DFT results

When CrB-type ZrSi (structure optimized with r2SCAN, axes chosen so that b > a > c) is calculated with LAK + Boltzmann transport with a constant relaxation time (remark: the same calculation in r2SCAN missed its lab check on Hall coefficients for a constant mean free path; a component's sign depends on the scattering that is assumed), the normal Hall coefficient at 295 K (low field along a, negative for n-type conduction) is -10.5 ×10⁻¹⁰ m³/C, the ordinary Hall coefficient for B ∥ b and ωcτ ≪ 1 at 295 K (RH < 0 for electrons) is -1.97 ×10⁻¹⁰ m³/C, the ordinary Hall coefficient R0 in the low-field limit (T = 295 K, H ∥ c, negative for electrons) is -21.3 ×10⁻¹⁰ m³/C and the direction-averaged ordinary low-field Hall coefficient RH at 295 K (negative for electrons) is -11.2 ×10⁻¹⁰ m³/C.
When Lu3 Ru1 [Pnma] (structure optimized with r2SCAN, axes chosen so that b > a > c) is calculated with PBEsol + Boltzmann transport with a constant mean free path (remark: the same calculation in r2SCAN missed its lab check), the normal Hall coefficient at 295 K (low field along a, negative for n-type conduction) is -8.47 ×10⁻¹⁰ m³/C, the ordinary Hall coefficient for B ∥ b and ωcτ ≪ 1 at 295 K (RH < 0 for electrons) is -10.7 ×10⁻¹⁰ m³/C, the ordinary Hall coefficient R0 in the low-field limit (T = 295 K, H ∥ c, negative for electrons) is -0.240 ×10⁻¹⁰ m³/C and the direction-averaged ordinary low-field Hall coefficient RH at 295 K (negative for electrons) is -6.46 ×10⁻¹⁰ m³/C.